Computed values

Compound	Space group	Case	Functional	Remark	Result
diamond-cubic Ge	-	substitutional platinum dopant (Pt(Ge)), at the measured lattice, charge -2, atom: Ge with 1 Pt at 2.37 Å and 3 Ge at 2.42 to 2.46 Å, 2.4 Å from the defect	HSE06 ΔSCF on r²SCAN geometries	such values missed their lab check; one k-point can split like atoms by about 0.3 eV	Ge 2p XPS chemical shift relative to the defect-free host -0.97 eV
the aqueous cleavage of the Si-O bond of Si(OSiH3)2(NH2)-OSiH3 (a cluster model of silicon oxynitride) by H3PO4	-	3 further explicit waters, etchant at 1 mol/L, associative path	LC-ωPBE-D3(BJ)/SMD//B3LYP-D4	this method missed its lab check; probably overstates the barrier, as another protonated group would leave first	activation free energy at 25 °C (largest rise from the reactants or any earlier minimum) 53.2 kJ mol⁻¹; common logarithm of the transition-state theory (TST) rate per bond per second in 1 molar etchant at 25 °C 3.5
prereaction complex for the ligand exchange SiH3N(CH3)2(g) + AlCl3(g) → SiH2ClN(CH3)2(g) + AlHCl2(g)	-	spin-zero state	ωB97X-D3(BJ)	-	Al-H bond distance (bond that forms during the reaction) 3.19 angstrom; Mayer bond order of the Al–H bond formed in the reaction 0.00
V_O filled by one H in amorphous Ga-Zn-O, Ga:Zn = 1:1	-	24 sampled electron trap sites, EF at the CBM	hybrid DFT (HSE06)	a learned potential made the glass; not checked against measurements	fraction of sites where charge state +1 has the lowest formation energy 75 %; fraction of sites where charge state -1 has the lowest formation energy 25 %
AuAl	P21/m	jump of one host Au atom into a neighboring Au vacancy, 3.43 Å jump with fractional vector 0, -1, 0, from the 2e Au site whose nearest neighbor is Al at 2.61 Å to an equivalent one, cell with β = 92°	RPBE + a wind-force scattering model	the same calculation in r2SCAN missed its lab check; may depend on the cell's size	wind effective valence times resistivity, K, with the current parallel to the atomic jump (negative sign for a wind force along the electron flow) -140 μΩ cm
gaseous HfCl(OEt)	-	name: chloro(ethoxo)hafnium	ωB97M-V//ωB97X-D3(BJ)	-	Hf-centred 5d character of the orbital holding the additional electron in the structurally relaxed anion 94 %; fraction of the excess-electron orbital not spanned by the occupied free-atom shells at the anion equilibrium geometry 5 %; r.m.s. radius of the attached electron's orbital in the geometry-optimised anion 1.6 angstrom
a C dangling bond (backed by three Si) near the interface of Al2O3 on 4H-SiC(0001)	-	1.0 Å into the 4H-SiC from interface 2, the C face, (000-1), of 4H-SiC against Al2O3, total charge +1, reaction: C-H → bare C + H in a nearby bond	r²SCAN + transition-state theory with a kT/h prefactor	one path at one site in one model; the products have a lower arrangement; the same calculation in HSE06 missed its lab check	zero-point-corrected log10 of the reverse reaction rate in s⁻¹ at 125 °C -8.2; zero-point-corrected log10 of the reverse reaction rate in s⁻¹ at 400 °C 0.7
F at the coincidence-lattice interface between Ir(111) and Si-terminated 3C-SiC(111)	-	most stable interstitial configuration, interfacial area of 0.77 nm² per solute, 4:3 surface-cell matching, rotated 30°, strains of 1.9% and 1.9% applied to SiC	DFT (r2SCAN)	not checked against measurements; an idealized interface, with no sites tried inside the SiC	segregation energy relative to a substitutional site in bulk Ir (negative = favorable segregation) -1.33 eV
rs-Al0.67Sc0.33N with 16.7 cation% Y	-	fully relaxed, single Al24Sc16Y8N48 SQS	DFT (PBEsol)	the same calculation in r2SCAN+rVV10 missed its lab check	relative energy with respect to the wurtzite phase 32.0 meV per formula unit
isolated Rb⁰–Nb⁰ atom pair	-	state: lowest found, energy reference: free atoms	scalar-relativistic Hartree-Fock	not checked against measurements	interaction potential at an internuclear distance of 0.3 Å 9481.7 eV; interaction potential at an internuclear distance of 0.35 Å 6325.7 eV; interaction potential at an internuclear distance of 0.4 Å 4441.9 eV; interaction potential at an internuclear distance of 0.45 Å 3246.7 eV; interaction potential at an internuclear distance of 0.5 Å 2319.7 eV; interaction potential at an internuclear distance of 0.6 Å 1262.3 eV
In-Zn-O in the amorphous phase (In:Zn at. ratio 1:3)	-	In atom (bonded to 6 O; 3.30 Å from the defect) at an O vacancy holding two H (charge 0; as two H on metals; the missing O was bonded to 2 In and 2 Zn; nearest metals Zn at 1.9 Å, Zn at 2.3 Å, In at 2.4 Å, In at 2.6 Å and Zn at 2.7 Å)	HSE06 on r²SCAN geometries	such values missed their lab check, which had only other elements; a learned potential made the glass; includes a lasting rearrangement of the glass; the sign means little, as η is near 1	¹¹⁵In quadrupolar coupling constant C_Q 126 MHz
substrate-free ZrO2 film with a thickness of 4 cation layers, cut parallel to the (101) plane of the polar Pca21 crystal	-	P along c, adsorption of 1 OH⁻ on the P+ surface and 1 H⁺ on the P− surface per 37 Å²	one-shot HSE06 on r²SCAN+rVV10 orbitals and geometries	not checked against measurements; sensitive to the arrangement of H; the k-mesh can miss a band edge	ionization potential (IP) on the positive-polarization side 6.89 eV; ionization energy of the negative polar surface 7.09 eV; electron affinity of the positive polar surface 1.57 eV; electron affinity (negative polarization face) 1.76 eV; calculated band gap Eg (counting any surface states) 5.3 eV
hydroxylated monoclinic HfO2(-111), with 2.3 terminal OH and 2.3 bridging OH per nm²	-	surface Hf atom (bonded to 6 O, and to Ru of the adsorbate; 1.6 Å below the adsorbate-free surface's top heavy atom) beside the adsorbed product of the step O-H* + Ru(EtCp)(dmpd) → O-Ru(EtCp)* + Hdmpd (dmpd = 2,4-dimethylpentadienyl), coverage 0.76 per nm²	r²SCAN on r²SCAN+rVV10 geometries	the product may have lower forms	ground-state Bader charge of Hf 2.56 e; final-state partial charge on Hf from Bader analysis, including the charge of the core hole 2.62 e
Ta(N(CH3)2)4(NH2) adsorbed on N-terminated ε-TaN(10-11)	-	-	r²SCAN+rVV10//rev-vdW-DF2	the same calculation in rev-vdW-DF2 missed its lab check; some starts fell apart, so it may be short-lived	formation energy relative to Ta(s), CH4(g), NH3(g) and H2(g) 3.02 eV
ScAl3	Pm-3m	free-standing 3.07 nm thick (111) film, thickness 13 ML, temperature 300 K, current direction [10-1], resolved by atomic-sphere weights	DFT (r2SCAN)	-	layer-resolved ballistic conductance fraction (layer 7 from the top, mixed Al–Sc plane) 8.0 %
one He atom + pristine 1L-WS2 (1H phase, no substrate)	-	in the physisorbed state	r²SCAN+rVV10	-	distance from the midplane of the sheet 4.91 angstrom; Bader charge on He 0.00 e; shortest guest–sheet He–S distance 3.81 angstrom; max. atomic displacement (sheet) 0.00 angstrom; net magnetic moment 0.00 μ_B
clean Si(001)-(2×1) under −3.0% biaxial strain	-	reaction SiH4(g) → SiH3* + H* (dissociative adsorption) at the two atoms of one dimer (bare Si and bare Si), 2.22 nm² surface cell	transition-state theory on r²SCAN+rVV10	this method missed its lab check on barriers	log10 of the gas-surface reaction rate in s⁻¹ per free site at a reactant gas pressure of 1 Torr and 400 °C 3.4; log10 of the gas-surface reaction rate in s⁻¹ per free site at a reactant gas pressure of 1 Torr and 600 °C 3.3; log10 of the gas-surface reaction rate in s⁻¹ per free site at a reactant gas pressure of 1 Torr and 800 °C 3.3; log10 of the gas-surface reaction rate in s⁻¹ per free site at a reactant gas pressure of 1 Torr and 1000 °C 3.4; log10 of the rate coefficient in s⁻¹ for crossing the barrier out of the adsorbed state at 400 °C 9.9; log10 of the rate coefficient in s⁻¹ for crossing the barrier out of the adsorbed state at 600 °C 10.3
low-density non-crystalline InGaZnO4 (mass density 5.53 g/cm³)	-	In atom (bonded to 5 O; to 6 O without the defect; 2.49 Å from the defect) at an O vacancy (charge +2; the missing O was bonded to 3 In and 1 Ga; nearest metals In at 1.7 Å, Ga at 2.5 Å, In at 2.5 Å, In at 2.6 Å and Zn at 3.0 Å)	LAK on r²SCAN geometries	such values missed their lab check, which had only other elements; a learned potential made the glass; includes a lasting rearrangement of the glass	¹¹⁵In quadrupolar coupling constant C_Q -248 MHz
amorphous indium gallium zinc oxide with an atomic ratio of In:Ga:Zn = 5:1:6	-	Zn atom (bonded to 5 O; 3.86 Å from the defect) at an O vacancy (charge +2; the missing O was bonded to 2 In and 2 Zn; nearest metals In at 2.2 Å, Zn at 2.2 Å, Zn at 2.2 Å, In at 2.3 Å and Zn at 3.6 Å)	HSE06 on r²SCAN geometries	such values missed their lab check; a learned potential made the glass; includes a lasting rearrangement of the glass	C_Q (e²qQ/h) of ⁶⁷Zn -21.8 MHz
C2H2(a) → 2 CH(a) over Co(0001)	-	-	rev-vdW-DF2	not checked against measurements	ΔEr (each adsorbed species calculated separately) 0.46 eV
TiN(001)/a-HfO2/TiN(001) MIM structure with 5.2 added oxygen atoms per nm²	-	added F atom (bonded to 2 Hf at 2.06 to 2.08 Å with an angle of 143°; 2.5 Å into the amorphous HfO2 from the electrode's outer plane) at interstitial F (2.5 Å into the amorphous HfO2 from the electrode's outer plane) in a stack	r²SCAN ΔSCF	atoms' shifts narrowly missed their lab check; one small model of the interface; the stack has a lower, rebuilt form; includes a wider rearrangement of the stack; atoms move off their sites; the oxide's binding energies are probably too high	F 1s CEBE (zero at EF, scale calibrated to one measured line) 685.26 eV
amorphous GaF3 model	-	reaction Ga* + 3 F* + 3 HCl(g) → Ga vacancy + GaCl3(g) + 3 HF(g) at a top Ga atom (originally bonded to 5 F), 1.39 nm² surface cell	ωB97M-V//r²SCAN+rVV10	r2SCAN+rVV10 missed its lab check on which materials etch; one site of one small amorphous model	ΔE_rxn per atom removed (overall reaction) 1.80 eV
polar Pca2₁ ZrO2 containing Ca on 3.12% of cation sites together with compensating O-site vacancies on 1.56% of O sites	-	one Zr31CaO63 quasi-random supercell as a single-domain (111) film, equibiaxial strain of -3%, Voigt axes set with 1 on the long axis and 3 on the polarization vector counted from the fluorite structure	r²SCAN+rVV10	not checked against measurements	piezoelectric stress coefficient e33 -2.86 C m⁻²; piezoelectric stress coefficient e31 -0.88 C m⁻²; piezoelectric stress coefficient e32 -2.52 C m⁻²; piezoelectric stress coefficient e15 -0.08 C m⁻²; piezoelectric stress coefficient e24 0.75 C m⁻²
α-cristobalite SiO2(101) surface with a single-silanol density of 4.9 nm⁻²	-	reaction O-SiH3* + H2O2 → O-SiH2(OH)* + H2O (oxidant's insertion; following O-H* + SiH3(NiPr2) → O-SiH3* + HNiPr2; the grafted Si is bonded to one O of the surface), 1.63 nm² surface cell	r²SCAN+rVV10	not checked against measurements	reaction barrier starting from an intermediate, E_act 1.44 eV; apparent barrier referenced to separated reactants -0.03 eV; activation energy of the reverse reaction starting from an intermediate 5.51 eV
aqueous cleavage of the Si-F bond of Si(OSiH3)(OH)2-F (a cluster model of fluorinated SiO2) by acid hydrolysis with H3O⁺	-	plus 3 explicit H2O, etchant conc. 1 M, proceeding associatively on a path other than the lowest found	DLPNO-CCSD(T)/CBS//B3LYP-D4 plus ωB97M-V/SMD solvation	this method missed its lab check; probably too high, as the hydronium must stay beside the bond	activation free energy at 25 °C (largest rise from the reactants or any earlier minimum) 115.6 kJ mol⁻¹
the aqueous cleavage of the Si-N bond of Si(NH2)2(OH)-NHSiH3 (a cluster model of silicon nitride) by HO2⁻ (keeping its O-O bond)	-	3 further explicit waters, etchant at 1 mol/L, associative path	ωB97M-V/SMD//B3LYP-D4	this method missed its lab check	relative electronic energy of the product complex (separated reactants set to zero) -74.4 kJ mol⁻¹
Ga-Zn-O in the amorphous phase (Ga:Zn at. ratio 2:1)	-	O atom (bonded to 2 Ga and 1 Zn; 3.49 Å from the defect) at interstitial H (charge -1; as a hydroxyl; nearest metals Zn at 2.6 Å, Zn at 2.6 Å, Zn at 2.6 Å, Zn at 2.7 Å and Zn at 2.7 Å)	DFT (r2SCAN)	not checked against measurements; a learned potential made the glass; metals trap two of the electrons, and in HSE06 such forms are almost never as stable as charge +1; includes a lasting rearrangement of the glass; without the cell's charged background, about 0.2 eV higher per unit of positive charge; with the core hole its sign may differ	initial-state oxygen 1s core-electron binding energy minus its mean value in the film without defects -0.32 eV; initial-state oxygen 1s core-electron binding energy minus that of the same atom without the defect 0.10 eV
sulfur atom replacing selenium in a free-standing 1T-ZrSe2 monolayer	-	-	hybrid DFT (HSE06)	the defect holds the carrier little better than the perfect sheet does; such values missed their lab check	ε(2+/0) − Ev -0.48 eV; Ec − ε(2+/0) 1.69 eV; (+2/0) charge transition level relative to the vacuum level -6.66 eV
interstitial H2O (molecular or as 2 OH) in a-In-Ga-Zn-O with In:Ga:Zn = 1:4:1	-	at a site beside a void where it rests at charge 0 as two hydroxyls, with O bonded to Ga at 1.90 Å, Zn at 2.08 Å, In at 2.38 Å, and O bonded to Zn at 1.96 Å, Zn at 2.11 Å, In at 2.28 Å, Fermi level at the conduction band minimum, against water vapour	HISS	a learned potential made the glass; not checked against measurements, and a related check on crystals missed; without dispersion; one site in one model; includes a lasting rearrangement of the glass	formation energy at charge 0 -0.60 eV
formation of C5H5* and SiCl2* from cyclo[CH(SiCl2)CHCHCHCH]* on IrSi(011) with Si termination (lattice constants b < a < c)	-	-	harmonic transition-state theory on rev-vdW-DF2	this method missed its lab check on barriers	log10 of the forward rate constant in s⁻¹ at 200 °C 2.2; log10 of the forward rate constant in s⁻¹ at 300 °C 4.3; log10 of the forward rate constant in s⁻¹ at 400 °C 5.7; log10 of the backward rate constant in site⁻¹ s⁻¹ at 300 °C and unit coverages 6.4
β-Si3N4(0001) with 6.0 NH2 and 6.0 NH per nm²	-	band of the N-H stretch of hydrogen-bonded NH bonded to two Si (the higher in wavenumber of 2 such; one mode per cell) at the reacting site after the step N-H* + Si(nPr)Cl3 → N-Si(nPr)Cl2* + HCl, 1.5 nm² cell	r²SCAN+rVV10	such values missed their lab check in r2SCAN+rVV10; the product may have lower forms; rough for a hydrogen-bonded group	anharmonic wavenumber ν̃_anh (Morse approximation) 3123 1/cm
self-trapped holes (a peroxide at charge +2) in amorphous In-Zn oxide (In:Zn = 2:1)	-	on atoms within a few Å of an O site at the top of the valence band, originally bonded to Zn at 1.90 Å, Zn at 1.91 Å, Zn at 1.98 Å, Zn at 2.11 Å, Fermi level at the conduction band minimum, against the perfect film	DD-PBE0	a learned potential made the glass; not checked against measurements, and a related check on crystals missed; one site in one model	formation energy at charge +2 3.12 eV